reaction Pt(CH2CHCH2)2* → Pt(CH2CHCH2)* + CH2CHCH2* on Si-terminated PtSi(011) (axes b < a < c) precovered with 3.8 N(CH3)2 per nm², 1.58 nm² cell by optB88-vdW//rev-vdW-DF2 (remark: the same calculation in rev-vdW-DF2 missed its lab check on clean surfaces' barriers; it binds differently on the clean surface) -> ΔΔE_TS (covered − clean, each vs. gas phase) 1.70 eV
O diffusion along the coincidence interface of Cu(111) with Al-terminated wurtzite AlN(0001), matched at 13:9 surface cells, rotated by 13.9°, AlN strained by -2.2% and -2.2% by DFT-r2SCAN (remark: this method missed its lab check; an idealized interface) -> activation enthalpy of diffusion in the [1̄01] direction, including any defect formation enthalpy 0.73 eV, activation enthalpy of diffusion in the [12̄1] direction, including any defect formation enthalpy 0.73 eV, minimum activation energy over directions, referenced to bulk diffusion 0.13 eV, difference between grain-boundary and bulk activation energies plus segregation energy (lowest-barrier direction) -2.60 eV
GaAs (gallium arsenide), Zn interstitial (Znᵢ), charge +1, 1 unpaired electron, no free-carrier scattering, 1e20 defects/cm³ by HSE06 (partly with r2SCAN force constants) + T-matrix and Boltzmann transport (remark: the same calculation in r2SCAN missed its lab check on dopants that give free carriers; the defect's scattering is probably a little low; leaves out scattering by the defect's spin or reorientation; from a small supercell, whose images affect the defect strongly) -> phonon heat conductivity at a temperature of 200 K 38.1 W m-1 K-1, phonon heat conductivity at a temperature of 400 K 21.5 W m-1 K-1, phonon heat conductivity at a temperature of 600 K 15.1 W m-1 K-1
ScF₃(100) surface at a six-coordinate site, top Sc atom (originally bonded to 6 F) carrying 2 NMe2 (the surface has 2 F fewer), 1.62 nm² cell by r2SCAN+rVV10 (remark: a state may be metastable) -> net Bader charge on the Sc atom 2.19 e, summed ligand Bader charge -1.19 e, outward movement of the Sc atom -0.25 Å, shortest Sc–surface bond length 2.05 Å, number of bonds still linking the Sc atom to the surface 4
InSb (F-43m) with Tl on 3.12% of the In sites (4.5×10²⁰ cm⁻³), periodic array of neutral dopants, at the undoped r2SCAN+rVV10 lattice, no spin-orbit coupling by TASK on r2SCAN geometries (remark: not checked against measurements) -> doped-to-undoped conduction band velocity ratio at the filling level for one electron per dopant, corrected for supercell band folding 0.98, unfolded conduction-band spectral weight at the Fermi level expected for one electron per dopant 95 %, fraction of conduction-band weight on thallium at the level one electron per dopant would fill to 8.2 %, site-projected conduction-band weight (replaced atom, before doping, at the level reached with one electron per dopant) 1.5 %
VSi2 in P6222, free-standing 0.35 nm thick (10-10) film, 5 atomic layers, both faces Si-terminated and cut 0.64 Å above the next Si layer, 300 K, current along [0001] by PBEsol on rescaled r2SCAN geometries (remark: not checked against measurements; functionals differ widely on its moments) -> ballistic electrical conductance per unit width with a rigid +0.1 eV shift of the Fermi level 2.56 G₀/nm
a-SiOCN containing 11 at.% H (Si₄₀O₄₀N₁₈C₁₀H₁₄ cell), reaction Si-N + HBr → Si-Br + H-N of one molecule with one Si-N bond, at one 1.74 Å bond picked as typical, with the attacked Si bonded to 3 O and 1 N, and the leaving N to 1 H and 2 Si at angles of 107° and 139° to the bond, at the transition state by r2SCAN+rVV10 (remark: the glass is a bond-switching model; the attacked bond doesn't fully break) -> partial-Hessian imaginary frequency (remaining host atoms fixed) 874 cm⁻¹, internuclear distance r between the attacked silicon and the leaving nitrogen 1.83 Å, internuclear distance r between the attacked silicon and the bromine of the attacking molecule 2.91 Å, interatomic distance between the reacting molecule's Br and the migrating H 1.68 Å, N(leaving)–H(transferred) distance 1.46 Å
bare TiN(100), gain peak (mostly the antisymmetric deformation of CH3 bonded to Si; the lower in wavenumber of 2 such) in the infrared difference spectrum (after less before, reacting groups only, field normal to the surface, 20 cm-1 line width) of the step SiMe3Cl → SiMe3* + Cl*, 1.2 nm² cell by r2SCAN+rVV10 (remark: not checked against measurements; the product may have lower forms) -> ΔI_IR gained per cell (equal-height single line) 2.6 km/mol
Hf(NH₂)F₂* on Hf/N-terminated HfN(100) by optB88-vdW//rev-vdW-DF2 (remark: the same calculation in rev-vdW-DF2 missed its lab check) -> formation energy w.r.t. Hf(s) + HF(g) + NH₃(g) + H₂(g) -6.28 eV
the aqueous cleavage of the Ge-O bond of GeF3-OSi(OH)3 (a cluster model of a silicate of Ge) by F⁻, 3 further explicit waters, etchant at 1 mol/L, associative path by r2SCAN-D4/SMD//B3LYP-D4 (remark: this method missed its lab check) -> ΔG‡ at 25 °C (maximum rise in G from the reactants or any prior minimum) 37.9 kJ/mol, per-bond log10 TST rate (rate in s⁻¹) for 1 M etchant at T = 25 °C 6.2
MoN (molybdenum mononitride) in No. 62, Os substituting for Mo (OsMo), rich limits set by the pure elements or spontaneous vacancies, ignoring other compounds by PBEsol on r2SCAN geometries (remark: not checked against measurements; the perfect host can distort, which makes this less sure) -> solution energy of Os under Mo-rich conditions, relative to bulk Os 2.63 eV, solution energy of Os under N-rich conditions, relative to bulk Os 1.56 eV
HfO₂(001) (monoclinic, fluorinated, bridging F: 7.6 nm⁻²), C atom (bonded to 2 H, C and Zn) of intact adsorbed ZnEt2, coverage 0.95 per nm² by PBEsol ΔSCF on r2SCAN+rVV10 geometries (remark: its lab check passed, but had no case like this; one of several forms of this termination; the surface is metastable, as it has a lower form) -> C 1s core-level binding energy (CLBE, from the surface's pre-adsorption vacuum level, aligned to one measured peak) 289.19 eV